Simulation summary

We ran DFT (r2SCAN) on a metal with a share of the trapped electrons at an O vacancy (charge 0) in amorphous mixed oxide of indium, gallium and zinc in the atomic proportions 1:1:4 (remark: such values missed their lab check; a learned potential made the glass) and found that its size of the quadrupole coupling C_Q of ⁶⁷Zn (mean over 22 sites where that is Zn) is 19.2 MHz, its size of the quadrupole coupling C_Q of ⁶⁷Zn (lowest of 22 sites where that is Zn) is 5.5 MHz, its size of the quadrupole coupling C_Q of ⁶⁷Zn (highest of 22 sites where that is Zn) is 39.0 MHz and its scatter (1σ) of the size of the quadrupole coupling C_Q of ⁶⁷Zn (over 22 sites where that is Zn) is 9.0 MHz. We ran DFT (r2SCAN) on the nearest metal to an H on metal at an O vacancy holding one H (charge +1) in amorphous In-Zn mixed oxide with a molar In-to-Zn ratio of 2:1 (remark: such values missed their lab check; a learned potential made the glass; some sites include a lasting rearrangement of the glass) and found that its size of the quadrupole coupling C_Q of ⁶⁷Zn (mean over 7 sites where that is Zn) is 24.8 MHz, its size of the quadrupole coupling C_Q of ⁶⁷Zn (lowest of 7 sites where that is Zn) is 15.6 MHz, its size of the quadrupole coupling C_Q of ⁶⁷Zn (highest of 7 sites where that is Zn) is 34.9 MHz and its scatter (1σ) of the size of the quadrupole coupling C_Q of ⁶⁷Zn (over 7 sites where that is Zn) is 7.5 MHz.